Simulation summary

Task: estimate the hybrid DFT (HSE06) result for In4AsBi3 (P-43m) (on the lattice of Ga4AsBi3).
Answer: lowest optical-branch frequency at the BZ center (negative for an imaginary mode) -34.94 cm-1

Task: estimate the hybrid DFT (HSE06) result for SnCoFeCr (F-43m) (remark: doubtful: the result may have an error that comes from the set-up or the analysis; without LO-TO splitting).
Answer: highest optical phonon frequency at Γ 251 cm-1

Q: What does DFT (LDA) give for PtMg (P4/mmm)?
A: The DOS within ~0.2 eV of EF is 0.224 states/eV per atom.

Task: estimate the SevenNet-0 (machine-learned potential) result for beta-nickel monoaluminide (remark: without LO-TO splitting).
Answer: highest optical phonon frequency at Γ 219 cm-1

Q: What does DFT (r2SCAN) give for Zn6SeTe5 (Pmm2)?
A: The lowest optical-branch frequency at the BZ center (negative for an imaginary mode) is 39.24 cm-1, the direction-averaged lattice contribution to the thermal conductivity at 300 K is 11.09 W m-1 K-1 and the average lattice thermal conductivity of the isotopically pure crystal at 300 K is 11.45 W m-1 K-1.

Task: estimate the DFT (r2SCAN) result for IrLaNaSr2 (P4/mmm) (lattice parameters set to Sr2CaLaIr values).
Answer: c-axis resistivity–mean free path product 30.10 10⁻¹⁶ Ω m²

Q: What does DFT (r2SCAN) give for NiAgIn4 (P4/mmm) (at 1.5 GPa)?
A: The volume change is -1.931 %.

Q: What does DFT (LDA) give for ZrAg4Te3S (Cm) (lattice parameters set to Ag4TiTe3S values)?
A: The theoretical band gap Eg is 1.11 eV.